Compound & Symmetry & Theory & Longest center-to-vertex distance in the I coordination polyhedron [Å] \\
\hline
indium iodide (InI) & Cmcm & DFT (PBEsol) & 3.387 \\